{"compound": "amorphous Al2O3 capped with amorphous HfO2", "system": "O atom (bonded to 1 Al at 1.74 Å and 2 Hf at 2.09 to 2.35 Å; 3.0 Å from the defect's centre; 0.2 Å into the amorphous HfO2 from the interface) at an O vacancy with added H (charge +1; 0.5 Å into the amorphous HfO2 from the interface) in a stack", "method": "PBEsol ΔSCF on HSE06 geometries", "remark": "atoms' shifts narrowly missed their lab check; one small model of the interface; includes a wider rearrangement of the stack; atoms move off their sites", "O 1s binding energy shift relative to the average inside the defect-free amorphous HfO2 [eV]": -0.11, "initial-state (IS) core-level shift ΔEIS of O 1s, with the mean binding energy inside the defect-free amorphous HfO2 taken as zero [eV]": -0.42, "final-state relaxation component of the oxygen 1s photoemission shift from the average line inside the amorphous HfO2 before the defect is introduced [eV]": 0.31}